Simulation summary

## alpha-aluminum(III) oxide, substitutional Hf on the Al site neighboring substitutional Ga on the Al site (Hf_Al–Ga_Al), charge -1, atom: Ga with 3 O at 1.93 Å, part of the defect
r2SCAN ΔSCF results
remark: such values missed their lab check, which had only other elements
Ga 2p binding energy minus that of gallium substituting for aluminum in charge state 0: -2.16 eV
initial-state component of the Ga 2p XPS chemical shift, referenced to gallium substituting for aluminum in the 0 charge state: -1.57 eV
final-state contribution to the Ga 2p core-level shift relative to Ga on the Al site in charge state 0: -0.59 eV

## amorphous In-Ga oxide (In:Ga = 1:5), Ga atom (neighbours O at 1.89, 1.93, 1.93 and 2.14 Å; H at 1.65 Å; nearest metal Ga at 2.89 Å; 1.65 Å from the defect) at an O vacancy holding one H (charge +1; as H on metal; the missing O was bonded to 1 In and 2 Ga; nearest metals Ga at 2.0 Å, In at 2.1 Å, Ga at 3.0 Å, Ga at 3.1 Å and Ga at 3.6 Å)
HSE06 ΔSCF on r2SCAN geometries results
remark: not checked against measurements; a learned potential made the glass; without the cell's charged background, about 0.2 eV higher per unit of positive charge
Ga 2p core-level binding energy shift relative to the Ga average in the defect-free film: 0.82 eV

## amorphous Ga-Zn oxide (Ga:Zn = 2:1), Ga atom (with a share of the trapped electrons; neighbours O at 1.91, 1.92 and 1.94 Å; nearest metal Ga at 2.67 Å; 1.65 Å from the defect) at an O vacancy (charge 0; the missing O was bonded to 2 Ga and 1 Zn; nearest metals Ga at 1.4 Å, Ga at 1.7 Å, Zn at 2.1 Å, Ga at 3.5 Å and Ga at 3.8 Å)
LAK ΔSCF on r2SCAN geometries results
remark: not checked against measurements; a learned potential made the glass
Ga 2p core-level binding energy shift relative to the Ga average in the defect-free film: -0.21 eV

## amorphous In-Ga-Zn oxide (In:Ga:Zn = 2:3:1), Ga atom (neighbours O at 1.84, 1.84 and 1.86 Å; H at 1.67 Å; nearest metal Ga at 3.01 Å; 1.67 Å from the defect) at interstitial H (charge -1; as H on metal; nearest metals Ga at 1.7 Å, Zn at 1.7 Å, Ga at 2.5 Å, In at 3.5 Å and In at 3.6 Å)
HSE06 ΔSCF on r2SCAN geometries results
remark: not checked against measurements; a learned potential made the glass; usually not the lowest form at this charge; includes a lasting rearrangement of the glass; without the cell's charged background, about 0.2 eV higher per unit of positive charge
Ga 2p core-level binding energy shift relative to the Ga average in the defect-free film: 0.12 eV

## Al0.25Ga0.75N/Si3N4 heterostructure formed on the polar surfaces of Al0.25Ga0.75N, Ga atom (bonded to 3 N at 1.88 to 1.89 Å; 0.0 Å from the defect's centre; 1.1 Å into the Al0.25Ga0.75N from the interface at the metal face (0001) of Al0.25Ga0.75N) at a Ga dangling bond (backed by three N) (charge +1; 1.1 Å into the Al0.25Ga0.75N from the interface at the metal face (0001) of Al0.25Ga0.75N) in a stack
PBEsol ΔSCF on HSE06 geometries results
remark: atoms' shifts narrowly missed their lab check; one small model of the interface
change in the same atom's Ga 2p binding energy on introducing the defect: 1.27 eV
initial-state Ga 2p binding energy shift relative to the same atom in the defect-free structure: 1.22 eV
final-state term of ΔEB(Ga 2p) relative to the same atom in the defect-free model: 0.05 eV

## amorphous Ga-Zn-O with Ga:Zn = 1:5, Ga atom (with a share of the trapped electrons; neighbours O at 1.92, 2.01 and 2.02 Å; nearest metal Zn at 2.70 Å; 1.53 Å from the defect) at an O vacancy holding one H (charge -1; as H on metal; the missing O was bonded to 1 Ga and 2 Zn; nearest metals Ga at 1.5 Å, Zn at 1.5 Å, Zn at 1.9 Å, Zn at 3.1 Å and Zn at 3.2 Å)
r2SCAN ΔSCF results
remark: not checked against measurements; a learned potential made the glass; it may ionize in a larger cell; metals trap two of the electrons, and in HSE06 such forms are almost never as stable as charge +1; without the cell's charged background, about 0.2 eV higher per unit of positive charge
Ga 2p core-level binding energy shift relative to the Ga average in the defect-free film: -0.71 eV

## amorphous InGaZnO4 (cooled at 270 K/ps), Ga atom (neighbours O at 1.91, 1.93, 2.05, 2.10 and 2.12 Å; H at 1.76 Å; nearest metal Ga at 2.99 Å; 1.76 Å from the defect) at an O vacancy with one H 3.6 Å away (charge -1; as H on metal; the missing O was bonded to 2 In and 1 Ga; the metals nearest to the vacant site are Zn at 1.5 Å, In at 1.9 Å, Zn at 2.1 Å, Zn at 2.6 Å and Ga at 3.0 Å)
HSE06 ΔSCF on r2SCAN geometries results
remark: not checked against measurements; a learned potential made the glass; metals trap two of the electrons, and in HSE06 such forms are almost never as stable as charge +1; includes a lasting rearrangement of the glass; without the cell's charged background, about 0.2 eV higher per unit of positive charge
Ga 2p core-level binding energy shift relative to the Ga average in the defect-free film: 0.01 eV

## amorphous Al2O3 on amorphous InGa3Zn2O8, Ga atom (bonded to 5 O at 1.86 to 2.04 Å; 2.8 Å from the defect's centre; 1.0 Å into the amorphous InGa3Zn2O8 from the interface) at interstitial O (charge 0; 0.9 Å into the amorphous InGa3Zn2O8 from the interface) in a stack
HSE06 ΔSCF results
remark: atoms' shifts narrowly missed their lab check; one small model of the interface
change in the same atom's Ga 2p binding energy on introducing the defect: 0.17 eV

## amorphous In-Ga-O with In:Ga = 1:2, Ga atom (neighbours O at 1.84, 1.99, 2.12 and 2.15 Å; H at 1.58 Å; nearest metal Ga at 2.94 Å; 1.58 Å from the defect) at an O vacancy holding one H (charge +1; as H on metal; the missing O was bonded to 3 Ga; nearest metals Ga at 1.9 Å, Ga at 2.3 Å, Ga at 2.7 Å, Ga at 2.9 Å and Ga at 2.9 Å)
LAK ΔSCF on r2SCAN geometries results
remark: not checked against measurements; a learned potential made the glass; without the cell's charged background, about 0.2 eV higher per unit of positive charge
Ga 2p core-level binding energy shift relative to the Ga average in the defect-free film: -0.10 eV

## amorphous Al2O3 on amorphous InGaZnO4, Ga atom (bonded to 4 O at 1.87 to 1.92 Å; 3.3 Å from the defect's centre; 0.5 Å into the amorphous InGaZnO4 from the interface) at a Ga vacancy with added 2 H (charge +1; 2.0 Å into the amorphous InGaZnO4 from the interface) in a stack
r2SCAN ΔSCF on HSE06 geometries results
remark: atoms' shifts narrowly missed their lab check; one small model of the interface; includes a wider rearrangement of the stack
ΔBE(Ga 2p) vs. the interior mean of defect-free amorphous InGaZnO4: 0.38 eV

## beta-Ga2O3 in C2/m, Cr on Ga's site, charge +3, on the Ga site with 4 O at 1.84 to 1.87 Å, atom: Ga with 6 O at 1.88 to 2.37 Å, 3.6 Å from the defect
HSE06 ΔSCF on r2SCAN geometries results
remark: such values missed their lab check, which had only other elements
gallium 2p core-electron binding energy minus its value at the same site in the defect-free lattice: 1.11 eV
Ga 2p binding energy minus its site-averaged value in the defect-free lattice: 1.07 eV

## ZB gallium monoarsenide, substitutional Mo on the Ga site (Mo_Ga), charge -1, atom: Ga with 4 As at 2.45 to 2.46 Å, 4.0 Å from the defect
PBEsol ΔSCF on r2SCAN geometries results
remark: such values missed their lab check, which had only other elements; one k-point can split like atoms by about 0.3 eV
Ga 2p core-level binding energy shift from the defect-free crystal: -0.40 eV